First-principles data

amorphous In-Zn oxide (In:Zn = 2:1), O atom (neighbours Zn at 2.04 Å (which has 4 O), In at 2.11 Å (5 O), In at 2.20 Å (6 O), In at 2.57 Å (6 O)), defect-free, quenched sample 2, 1 eV broadening, energy scale calibrated to ZnO's measured peak
functional: LAK with a full core hole on r²SCAN geometries
remark: not checked against measurements; a learned potential made the glass
O K-edge σ_abs at peak 1 of 2: 0.98 Mb
cross section at the 2nd of 2 maxima in the O K-edge NEXAFS: 0.88 Mb

amorphous In-Ga-Zn oxide (In:Ga:Zn = 10:1:1), mean spectrum of 8 random O atoms, defect-free, quenched sample 5, 1 eV broadening, energy scale calibrated to ZnO's measured peak
functional: r²SCAN with a full core hole
remark: not checked against measurements; a learned potential made the glass
O K-edge σ_abs at peak 1 of 2: 1.06 Mb
cross section at the 2nd of 2 maxima in the O K-edge NEXAFS: 0.70 Mb

amorphous In-Zn oxide (In:Zn = 5:1), O atom (neighbours In at 2.10 Å (which has 5 O), In at 2.14 Å (5 O), In at 2.19 Å (5 O); 3.18 Å from the defect) at an O vacancy (charge +2; the missing O was bonded to 3 In; nearest metals In at 2.3 Å, In at 2.5 Å, In at 3.2 Å, In at 3.6 Å and In at 3.7 Å), 1 eV broadening, energy scale calibrated to ZnO's measured peak
functional: r²SCAN with a full core hole
remark: not checked against measurements; a learned potential made the glass; includes a lasting rearrangement of the glass
O K-edge σ_abs at peak 1 of 5: 0.77 Mb
cross section at the 2nd of 5 maxima in the O K-edge NEXAFS: 0.76 Mb
peak absorption cross section σ_peak at the oxygen K edge (3rd peak out of 5): 0.77 Mb
O K-edge XAS intensity at the top of peak 4 of 5 (as a cross section): 0.67 Mb
O K-edge XAS intensity at the top of peak 5 of 5 (as a cross section): 0.41 Mb

amorphous mixed oxide of indium, gallium and zinc in the atomic proportions 1:1:2, O atom (neighbours Zn at 1.83 Å (which has 4 O), Zn at 1.90 Å (4 O), In at 2.04 Å (5 O)), non-defective cell, melt-quench realization 6, spectrum broadened by 1 eV, photon energies calibrated using the experimental ZnO peak
functional: LAK with a full core hole on r²SCAN geometries
remark: not checked against measurements; a learned potential made the glass
O K-edge σ_abs at peak 1 of 2: 1.13 Mb
cross section at the 2nd of 2 maxima in the O K-edge NEXAFS: 0.38 Mb

amorphous mixed oxide of indium, gallium and zinc in the atomic proportions 2:3:1, O atom (neighbours Ga at 1.80 Å (which has 5 O), In at 2.03 Å (6 O), In at 2.11 Å (6 O); 3.92 Å from the defect) at an O vacancy (charge 0; the missing O was bonded to 1 In, 1 Ga and 2 Zn; nearest metals Ga at 1.3 Å, Zn at 1.8 Å, Zn at 1.9 Å, In at 2.4 Å and In at 3.3 Å), broadened by 1 eV, energy scale aligned to the experimental peak of ZnO
functional: LAK with a full core hole on r²SCAN geometries
remark: not checked against measurements; a learned potential made the glass
O K-edge σ_abs at peak 1 of 2: 1.07 Mb
cross section at the 2nd of 2 maxima in the O K-edge NEXAFS: 0.35 Mb

low-density non-crystalline InGaZnO₄ (mass density 5.24 g/cm³), O atom (of a hydroxyl; neighbours Zn at 1.96 Å (which has 4 O), In at 2.13 Å (5 O); H at 0.966 Å; 0.97 Å from the defect) at interstitial H (charge +1; as a hydroxyl; nearest metals Zn at 2.5 Å, In at 2.7 Å, Ga at 3.2 Å, Ga at 3.4 Å and Zn at 3.5 Å), broadened by 1 eV, energy scale aligned to the experimental peak of ZnO
functional: r²SCAN with half a core hole
remark: not checked against measurements; a learned potential made the glass
O K-edge σ_abs at peak 1 of 4: 1.24 Mb
cross section at the 2nd of 4 maxima in the O K-edge NEXAFS: 0.95 Mb
peak absorption cross section σ_peak at the oxygen K edge (3rd peak out of 4): 0.63 Mb
O K-edge XAS intensity at the top of peak 4 of 4 (as a cross section): 0.61 Mb

amorphous In-Ga-Zn oxide (In:Ga:Zn = 1:1:4), O atom (neighbours Zn at 1.91 Å (which has 4 O), Zn at 2.00 Å (4 O), Zn at 2.11 Å (4 O), In at 2.16 Å (6 O)), defect-free, quenched sample 5, 1 eV broadening, energy scale calibrated to ZnO's measured peak
functional: LAK with a full core hole on r²SCAN geometries
remark: not checked against measurements; a learned potential made the glass
cross-section at the top of the only O K-edge NEXAFS peak: 1.24 Mb

amorphous mixed oxide of indium, gallium and zinc in the atomic proportions 1:3:6, O atom (neighbours Ga at 1.90 Å (which has 4 O), Zn at 2.02 Å (4 O), In at 2.10 Å (5 O), Zn at 2.41 Å (5 O); 2.47 Å from the defect) at an O vacancy (charge 0; the missing O was bonded to 1 In, 1 Ga and 2 Zn; nearest metals Zn at 1.6 Å, Zn at 1.7 Å, In at 2.2 Å, Ga at 2.4 Å and Zn at 2.8 Å), broadened by 1 eV, energy scale aligned to the experimental peak of ZnO
functional: r²SCAN with half a core hole
remark: not checked against measurements; a learned potential made the glass
O K-edge σ_abs at peak 1 of 2: 0.94 Mb
cross section at the 2nd of 2 maxima in the O K-edge NEXAFS: 0.90 Mb

amorphous In-Ga-Zn oxide (In:Ga:Zn = 1:4:1), O atom (neighbours Ga at 1.82 Å (which has 3 O), Ga at 1.84 Å (4 O); 2.78 Å from the defect) at an O vacancy (charge 0; the missing O was bonded to 1 In and 2 Ga; nearest metals Ga at 1.6 Å, Ga at 1.7 Å, In at 2.0 Å, Ga at 3.0 Å and Ga at 3.3 Å), 1 eV broadening, energy scale calibrated to ZnO's measured peak
functional: r²SCAN with a full core hole
remark: not checked against measurements; a learned potential made the glass
O K-edge σ_abs at peak 1 of 4: 0.64 Mb
cross section at the 2nd of 4 maxima in the O K-edge NEXAFS: 1.06 Mb
peak absorption cross section σ_peak at the oxygen K edge (3rd peak out of 4): 0.51 Mb
O K-edge XAS intensity at the top of peak 4 of 4 (as a cross section): 0.39 Mb

amorphous gallium zinc oxide with an atomic Ga:Zn ratio of 2:1, O atom (neighbours Ga at 1.83 Å (which has 4 O), Zn at 1.96 Å (4 O), Zn at 2.00 Å (4 O)), non-defective cell, melt-quench realization 4, spectrum broadened by 1 eV, photon energies calibrated using the experimental ZnO peak
functional: LAK with a full core hole on r²SCAN geometries
remark: not checked against measurements; a learned potential made the glass
O K-edge σ_abs at peak 1 of 2: 1.23 Mb
cross section at the 2nd of 2 maxima in the O K-edge NEXAFS: 0.79 Mb

amorphous gallium zinc oxide with an atomic Ga:Zn ratio of 1:1, O atom (neighbours Ga at 1.91 Å (which has 5 O), Zn at 1.96 Å (4 O), Zn at 1.97 Å (4 O), Zn at 2.29 Å (4 O)), non-defective cell, melt-quench realization 3, spectrum broadened by 1 eV, photon energies calibrated using the experimental ZnO peak
functional: r²SCAN with a full core hole
remark: not checked against measurements; a learned potential made the glass
O K-edge σ_abs at peak 1 of 2: 1.32 Mb
cross section at the 2nd of 2 maxima in the O K-edge NEXAFS: 0.56 Mb

amorphous In-Ga oxide (In:Ga = 1:2), O atom (neighbours Ga at 1.82 Å (which has 4 O), Ga at 1.84 Å (4 O); 3.78 Å from the defect) at an O vacancy (charge 0; the missing O was bonded to 2 In and 1 Ga; nearest metals In at 1.6 Å, Ga at 1.8 Å, In at 2.7 Å, Ga at 3.0 Å and Ga at 3.3 Å), 1 eV broadening, energy scale calibrated to ZnO's measured peak
functional: LAK with a full core hole on r²SCAN geometries
remark: not checked against measurements; a learned potential made the glass
O K-edge σ_abs at peak 1 of 2: 0.93 Mb
cross section at the 2nd of 2 maxima in the O K-edge NEXAFS: 0.98 Mb

amorphous mixed oxide of indium, gallium and zinc in the atomic proportions 4:2:3, O atom (neighbours Ga at 2.04 Å (which has 5 O), Zn at 2.06 Å (4 O), In at 2.11 Å (4 O), In at 2.26 Å (6 O); 2.77 Å from the defect) at an O vacancy (charge +2; the missing O was bonded to 1 In, 1 Ga and 1 Zn; nearest metals In at 2.3 Å, Zn at 2.7 Å, Zn at 2.7 Å, Ga at 3.2 Å and Ga at 3.4 Å), broadened by 1 eV, energy scale aligned to the experimental peak of ZnO
functional: LAK with a full core hole on r²SCAN geometries
remark: not checked against measurements; a learned potential made the glass; includes a lasting rearrangement of the glass
O K-edge σ_abs at peak 1 of 4: 0.31 Mb
cross section at the 2nd of 4 maxima in the O K-edge NEXAFS: 0.91 Mb
peak absorption cross section σ_peak at the oxygen K edge (3rd peak out of 4): 0.71 Mb
O K-edge XAS intensity at the top of peak 4 of 4 (as a cross section): 0.48 Mb

amorphous In-Ga-Zn oxide (In:Ga:Zn = 3:2:1), O atom (neighbours Ga at 2.08 Å (which has 4 O), In at 2.09 Å (5 O), In at 2.14 Å (5 O), In at 2.50 Å (6 O); 2.47 Å from the defect) at an O vacancy (charge +2; the missing O was bonded to 1 In, 1 Ga and 1 Zn; nearest metals Ga at 2.2 Å, In at 2.5 Å, Zn at 2.6 Å, In at 3.1 Å and Ga at 3.5 Å), 1 eV broadening, energy scale calibrated to ZnO's measured peak
functional: r²SCAN with a full core hole
remark: not checked against measurements; a learned potential made the glass
O K-edge σ_abs at peak 1 of 4: 1.32 Mb
cross section at the 2nd of 4 maxima in the O K-edge NEXAFS: 0.58 Mb
peak absorption cross section σ_peak at the oxygen K edge (3rd peak out of 4): 0.84 Mb
O K-edge XAS intensity at the top of peak 4 of 4 (as a cross section): 0.39 Mb

amorphous In-Ga oxide (In:Ga = 3:1), O atom (neighbours In at 2.13 Å (which has 6 O), In at 2.14 Å (6 O), In at 2.14 Å (6 O), In at 2.30 Å (6 O)), defect-free, quenched sample 5, 1 eV broadening, energy scale calibrated to ZnO's measured peak
functional: r²SCAN with a full core hole
remark: not checked against measurements; a learned potential made the glass
O K-edge σ_abs at peak 1 of 2: 1.20 Mb
cross section at the 2nd of 2 maxima in the O K-edge NEXAFS: 0.89 Mb

amorphous gallium zinc oxide with an atomic Ga:Zn ratio of 5:1, O atom (neighbours Ga at 1.84 Å (which has 4 O), Ga at 1.91 Å (5 O), Ga at 2.03 Å (5 O)), non-defective cell, melt-quench realization 4, spectrum broadened by 1 eV, photon energies calibrated using the experimental ZnO peak
functional: r²SCAN with a full core hole
remark: not checked against measurements; a learned potential made the glass
O K-edge σ_abs at peak 1 of 2: 1.46 Mb
cross section at the 2nd of 2 maxima in the O K-edge NEXAFS: 0.60 Mb

amorphous mixed oxide of indium, gallium and zinc in the atomic proportions 1:2:1, O atom (neighbours Zn at 1.99 Å (which has 4 O), In at 2.16 Å (6 O), Ga at 2.18 Å (5 O), In at 2.23 Å (6 O)), non-defective cell, melt-quench realization 5, spectrum broadened by 1 eV, photon energies calibrated using the experimental ZnO peak
functional: LAK with a full core hole on r²SCAN geometries
remark: not checked against measurements; a learned potential made the glass
O K-edge σ_abs at peak 1 of 2: 1.01 Mb
cross section at the 2nd of 2 maxima in the O K-edge NEXAFS: 0.73 Mb

amorphous indium zinc oxide with an atomic In:Zn ratio of 1:5, O atom (neighbours Zn at 1.94 Å (which has 4 O), Zn at 1.99 Å (4 O), Zn at 2.10 Å (5 O), In at 2.15 Å (6 O); 3.1 Å from the defect) at an O vacancy (charge +2; the missing O was bonded to 4 Zn; nearest metals Zn at 2.2 Å, Zn at 2.2 Å, Zn at 2.3 Å, Zn at 2.6 Å and In at 2.9 Å), broadened by 1 eV, energy scale aligned to the experimental peak of ZnO
functional: LAK with a full core hole on r²SCAN geometries
remark: not checked against measurements; a learned potential made the glass
O K-edge σ_abs at peak 1 of 2: 0.95 Mb
cross section at the 2nd of 2 maxima in the O K-edge NEXAFS: 0.64 Mb

amorphous In-Ga oxide (In:Ga = 1:5), O atom (neighbours Ga at 1.91 Å (which has 4 O), Ga at 2.00 Å (5 O), In at 2.18 Å (5 O), In at 2.33 Å (6 O)), defect-free, quenched sample 5, 1 eV broadening, energy scale calibrated to ZnO's measured peak
functional: LAK with a full core hole on r²SCAN geometries
remark: not checked against measurements; a learned potential made the glass
O K-edge σ_abs at peak 1 of 4: 1.17 Mb
cross section at the 2nd of 4 maxima in the O K-edge NEXAFS: 0.91 Mb
peak absorption cross section σ_peak at the oxygen K edge (3rd peak out of 4): 1.02 Mb
O K-edge XAS intensity at the top of peak 4 of 4 (as a cross section): 0.36 Mb

amorphous In-Zn oxide (In:Zn = 1:2), O atom (neighbours Zn at 1.92 Å (which has 4 O), Zn at 1.93 Å (4 O), In at 2.25 Å (5 O), In at 2.58 Å (6 O)), defect-free, quenched sample 4, 1 eV broadening, energy scale calibrated to ZnO's measured peak
functional: r²SCAN with half a core hole
remark: not checked against measurements; a learned potential made the glass
O K-edge σ_abs at peak 1 of 3: 0.97 Mb
cross section at the 2nd of 3 maxima in the O K-edge NEXAFS: 0.65 Mb
peak absorption cross section σ_peak at the oxygen K edge (3rd peak out of 3): 0.58 Mb

amorphous indium zinc oxide with an atomic In:Zn ratio of 1:3, O atom (neighbours Zn at 1.89 Å (which has 3 O), Zn at 2.07 Å (4 O), In at 2.17 Å (6 O), In at 2.26 Å (5 O); 2.56 Å from the defect) at an O vacancy (charge +2; the missing O was bonded to 1 In and 3 Zn; nearest metals Zn at 2.2 Å, Zn at 2.2 Å, In at 2.6 Å, Zn at 2.6 Å and Zn at 3.5 Å), broadened by 1 eV, energy scale aligned to the experimental peak of ZnO
functional: r²SCAN with half a core hole
remark: not checked against measurements; a learned potential made the glass
O K-edge σ_abs at peak 1 of 3: 1.14 Mb
cross section at the 2nd of 3 maxima in the O K-edge NEXAFS: 1.02 Mb
peak absorption cross section σ_peak at the oxygen K edge (3rd peak out of 3): 0.55 Mb

amorphous In-Zn oxide (In:Zn = 1:1), O atom (of a hydroxyl; neighbours Zn at 2.13 Å (which has 4 O), In at 2.24 Å (6 O), In at 2.40 Å (5 O); H at 0.990 Å; 0.99 Å from the defect) at interstitial H (charge +1; as a hydroxyl; nearest metals Zn at 2.2 Å, In at 2.6 Å, In at 2.7 Å, In at 2.7 Å and In at 2.9 Å), 1 eV broadening, energy scale calibrated to ZnO's measured peak
functional: r²SCAN with half a core hole
remark: not checked against measurements; a learned potential made the glass
O K-edge σ_abs at peak 1 of 2: 0.90 Mb
cross section at the 2nd of 2 maxima in the O K-edge NEXAFS: 1.39 Mb

amorphous mixed oxide of indium, gallium and zinc in the atomic proportions 2:1:1, O atom (neighbours Ga at 1.83 Å (which has 4 O), Zn at 2.00 Å (4 O), Zn at 2.04 Å (4 O), In at 2.22 Å (5 O)), non-defective cell, melt-quench realization 7, spectrum broadened by 1 eV, photon energies calibrated using the experimental ZnO peak
functional: LAK with a full core hole on r²SCAN geometries
remark: not checked against measurements; a learned potential made the glass
O K-edge σ_abs at peak 1 of 3: 0.83 Mb
cross section at the 2nd of 3 maxima in the O K-edge NEXAFS: 1.18 Mb
peak absorption cross section σ_peak at the oxygen K edge (3rd peak out of 3): 0.60 Mb

amorphous indium gallium oxide with an atomic In:Ga ratio of 2:1, O atom (neighbours In at 2.13 Å (which has 6 O), In at 2.13 Å (6 O), In at 2.14 Å (5 O), In at 2.45 Å (6 O)), non-defective cell, melt-quench realization 7, spectrum broadened by 1 eV, photon energies calibrated using the experimental ZnO peak
functional: LAK with a full core hole on r²SCAN geometries
remark: not checked against measurements; a learned potential made the glass
O K-edge σ_abs at peak 1 of 3: 1.11 Mb
cross section at the 2nd of 3 maxima in the O K-edge NEXAFS: 0.67 Mb
peak absorption cross section σ_peak at the oxygen K edge (3rd peak out of 3): 0.74 Mb